Computed values

Calculations on CaNi2Pt3 in P6/mmm with r²SCAN (remark: metallic, and in good metals electrons carry most of the heat) yield a B/G ratio of 2.07, a longitudinal sound velocity vL of 4.63 km s⁻¹, a sound velocity vT (shear mode) of 2.51 km s⁻¹, a Debye-averaged speed of sound of 2.80 km s⁻¹, a Debye temp. of 329 K and a minimum lattice thermal conductivity of 0.83 W m-1 K-1.
Calculations on Mg3Ru5P4 in Pm with r²SCAN (remark: metallic, and in good metals electrons carry most of the heat) yield a B/G ratio of 2.38, a longitudinal sound velocity vL of 6.27 km s⁻¹, a sound velocity vT (shear mode) of 3.25 km s⁻¹, a Debye-averaged speed of sound of 3.64 km s⁻¹, a Debye temp. of 448 K and a minimum lattice thermal conductivity of 1.2 W m-1 K-1.
With r²SCAN, we obtain for Rh4Cu3Ge in I4/mmm (remark: metallic, and in good metals electrons carry most of the heat) a B/G ratio of 3.03, a longitudinal sound velocity vL of 5.33 km s⁻¹, a sound velocity vT (shear mode) of 2.55 km s⁻¹, a Debye-averaged speed of sound of 2.87 km s⁻¹, a Debye temp. of 364 K and a minimum lattice thermal conductivity of 1.1 W m-1 K-1.
With r²SCAN, we obtain for Sc3RhZn3Ge2 in P-62m (remark: metallic, and in good metals electrons carry most of the heat) a B/G ratio of 1.94, a longitudinal sound velocity vL of 5.36 km s⁻¹, a sound velocity vT (shear mode) of 2.96 km s⁻¹, a Debye-averaged speed of sound of 3.30 km s⁻¹, a Debye temp. of 382 K and a minimum lattice thermal conductivity of 0.95 W m-1 K-1.
Calculations on Sc3ZrN3 in I-43m with r²SCAN (remark: metallic, and in good metals electrons carry most of the heat) yield a B/G ratio of 1.44, a longitudinal sound velocity vL of 8.17 km s⁻¹, a sound velocity vT (shear mode) of 4.91 km s⁻¹, a Debye-averaged speed of sound of 5.43 km s⁻¹, a Debye temp. of 681 K and a minimum lattice thermal conductivity of 1.8 W m-1 K-1.
Calculations on Y8Ge3PS4 in R-3m with r²SCAN (remark: metallic, and in good metals electrons carry most of the heat) yield a B/G ratio of 1.45, a longitudinal sound velocity vL of 5.60 km s⁻¹, a sound velocity vT (shear mode) of 3.36 km s⁻¹, a Debye-averaged speed of sound of 3.72 km s⁻¹, a Debye temp. of 388 K and a minimum lattice thermal conductivity of 0.84 W m-1 K-1.
With r²SCAN, we obtain for Ti4CuC2 in Cmcm (remark: metallic, and in good metals electrons carry most of the heat) a B/G ratio of 1.71, a longitudinal sound velocity vL of 7.90 km s⁻¹, a sound velocity vT (shear mode) of 4.52 km s⁻¹, a Debye-averaged speed of sound of 5.03 km s⁻¹, a Debye temp. of 643 K and a minimum lattice thermal conductivity of 1.7 W m-1 K-1.
Calculations on emplectite BiCuS2 with r2SCAN+rVV10 yield a B/G ratio of 2.29, a longitudinal sound velocity vL of 3.86 km s⁻¹, a sound velocity vT (shear mode) of 2.03 km s⁻¹, a Debye-averaged speed of sound of 2.27 km s⁻¹, a Debye temp. of 242 K and a minimum lattice thermal conductivity of 0.57 W m-1 K-1.